Simulation summary

[r2SCAN] YRh3P (I4mm): V/N = 16 Å3/atom
[r²SCAN+SOC] Ta5Mo4(100) surface (I4/mmm), 9.6 Å thick film: workfunction = 4.0 eV
[PBEsol] Mg6Pt2Ag(10-11) surface (P-3m1), 10.8 Å thick film: workfunction = 3.8 eV
[r2SCAN] Mg2Cd3Se2Te3(010) surface (Imm2), 4.5 Å thick film: theoretical band-gap energy = 2.4 eV
[SevenNet-0 (machine-learned potential)] Ni2Ag2In5Bi(11-20) surface (P3m1), 6.8 Å thick film: specific surface energy = 0.4 J m-2
[HSE06] CoCuSn2 (P-6m2), (11-20) surface, 10.0 Å film: theoretical band-gap energy = 0.0 eV
[HSEsol] CaAuAl2(001) surface (Cmcm), 10.5 Å thick film: density of states within about 0.2 eV of the Fermi energy = 0.388 states/eV per atom
[HSE06] CsRbMgSn (Amm2), neutral magnesium vacancy (V_Mg), 32-atom cell, chemical potentials of the pure elements: formation energy = 1.5 eV
[HSE12s] RhAuCuZn (F-43m), (110) surface, 6.4 Å film (remark: doubtful: it includes the strain energy of another functional's geometry): specific surface energy = 1.4 J m-2
[optB88-vdW] LaIrAl(010) surface (Pnma), 8.5 Å thick film: density of states within about 0.2 eV of the Fermi energy = 0.610 states/eV per atom
[DD-r²SCANH] Na4UO5 (I4/m), neutral sodium self-interstitial (Na_i), calculated in a cell of 40 atoms: theoretical electronic gap between occupied and empty levels = 0.000 eV, total magnetization of the cell = 1 μ_B, maximum local spin moment = 0.227 μ_B
[LDA] TaOsSb (F-43m): mean high-frequency relative permittivity = 19.81, long-wavelength index of refraction (isotropic average) = 4.450, optical anisotropy Δn (ne − no) = 0.000